Computed values

| crystal | space group | theory | remark | result |
|---|---|---|---|---|
| Bi6TeO12 | R-3, no. 148 | HSE06 | - | theoretical band gap 3.59 eV |
| ScMnCo2C | P4/mmm | r²SCAN | - | magnetic moment 0.00 μB/atom |
| Ti4Mn2In5 | P2/m, no. 10 | r²SCAN | - | shear modulus 55.5 GPa; Young's modulus 136 GPa; Poisson ratio 0.23; density 6.99 g/cm³; hydrostatic bulk modulus 82.4 GPa; universal anisotropy index 0.24 |
| ZnIn4Ga5 | C2, no. 5 | r²SCAN | - | states at the Fermi level 0.42 per eV per atom |
| Pd3S8 | R-3, no. 148 | r²SCAN | - | electrons per atom (filled shells, Pd 4d) 8.8; band centre from the Fermi level (filled shells, Pd 4d) -3.67 eV; electrons per atom (filled shells, S 3p) 4.2; band centre from the Fermi level (filled shells, S 3p) -4.62 eV |
| TlEuMnS3 | P2_1/m, no. 11 | r²SCAN | - | states at Fermi level with spin-orbit coupling 0.59 per eV per atom |
| ordered Ba0.5Ca0.5Pd2 | F-43m, no. 216 | r²SCAN | metallic, and in good metals electrons carry most of the heat | bulk over shear modulus 3.08; longitudinal sound speed 3.95 km/s; transverse sound speed 1.88 km/s; mean sound speed 2.11 km/s; Debye temperature 231 K; minimum lattice thermal conductivity 0.58 W/(m K) |
| Cu2Al6O5(BO3)4 | Cm, no. 8 | r2SCAN+U | - | electrons per atom (filled shells, O 2p) 5.1; band centre from the valence band top (filled shells, O 2p) -3.50 eV |
| K2NpW3O12 | R-3m, no. 166 | r2SCAN+U | - | electrons per atom (filled shells, W 5d) 2.9; band centre from the valence band top (filled shells, W 5d) -5.31 eV; electrons per atom (filled shells, O 2p) 4.8; band centre from the valence band top (filled shells, O 2p) -3.43 eV |
| CoPdPt2O6 | Cmmm, no. 65 | r2SCAN+U | - | bulk over shear modulus 2.83; longitudinal sound speed 5.73 km/s; transverse sound speed 2.81 km/s; mean sound speed 3.15 km/s; Debye temperature 420 K; minimum lattice thermal conductivity 1.3 W/(m K) |
| La2TiPt3Ge4 | P-4m2, no. 115 | r²SCAN | - | quadrupole coupling size (Ti) 0.979 MHz; highest NQR line (Ti) 0.210 MHz |
| BiIn2GaS6 | P2_1/m, no. 11 | r2SCAN shifted to the HSE06 gap+SOC | - | refractive index at long wavelengths 2.73; electronic permittivity 7.48; refractive index at 589 nm 3.03; birefringence at long wavelengths 0.099; birefringence at 589 nm 0.148; onset of direct absorption at 1 per μm 2.48 eV |
| ScPd6Au2 | P4_2/mnm, no. 136 | r²SCAN | - | resistivity times mean free path along worst axis 19.4 ×10⁻¹⁶ Ω m² |
| IrPtZnGa | Pmmm | r²SCAN | - | elastic constant (C11) 244 GPa; elastic constant (C12) 202 GPa; elastic constant (C13) 192 GPa; elastic constant (C22) 327 GPa; elastic constant (C23) 156 GPa; elastic constant (C33) 315 GPa |
| ScOI | C2/m, no. 12 | r2SCAN+rVV10 | - | electron mass (along c) 0.90 m_e; electron mass (along b) 2.1 m_e; electron mass (normal to the bc plane) 45 m_e |
| ordered K0.5Li0.5VO3 | C2/c, no. 15 | r²SCAN | - | mean Bader basin volume (K) 19.6 Å³; mean Bader basin volume (Li) 3.2 Å³; mean Bader basin volume (V) 7.7 Å³; mean Bader basin volume (O) 18.4 Å³ |